Calculated properties

| Compound | Symmetry | Case | Method | Result |
|---|---|---|---|---|
| SrMg₂InZn | #107 | - | LDA | volume 24.3 Å³ per atom |
| Y₃AlN | #221 | biaxial ε∥ = -1.6%, (111) plane | r²SCAN+rVV10 | volume 21.0 Å³ per atom |
| NaGdSe₂ | #166 | - | MACE-MPA-0 (machine-learned potential) | volume 26.7 Å³ per atom |
| MoWO6 | P4/n | - | MS0 | ΔEf -2.08 eV/atom |